DFT results

formula; space group; functional; result
LaBiFe2O6; R-3; r2SCAN+rVV10; volume 11.9 Å³/atom
RbNa2FeO2; I4/mmm; DFT-r2SCAN; volume 17.6 Å³/atom
HoCr2B6; Immm; DFT-PBE; "shear modulus 175.5 GPa; Young's modulus 422 GPa"
Y5Pd4; P-1; DFT-r2SCAN; volume 24.5 Å³/atom
LiBF4; I4_1/a; DFT-HSE06; computed band gap 10.53 eV
Co5Ga3; P4/mmm; DFT-r2SCAN; volume 11.7 Å³/atom
Rb2MoF6; I4/m; r2SCAN+U; "density 3.75 g/cm³; energy above competing phases 27 meV/atom"
GdO(OH); Pnma; DFT-r2SCAN; "largest atomic moment 6.88 μB; magnetisation 0.00 T; lead of parallel spins over the best other order -1 meV per magnetic atom"
Y2Te3; R-3m; r2SCAN+rVV10; exfoliation energy 15.9 meV/Å²
NbMnH7; C2/c; DFT-r2SCAN; "density 2.91 g/cm³; energy above competing phases 90 meV/atom; cohesive energy 2.90 eV/atom"
Li4UO5; I4/m; DFT-PBEsol; density 5.83 g/cm³
NaMnTe2; Pc; r2SCAN+rVV10; volume 30.1 Å³/atom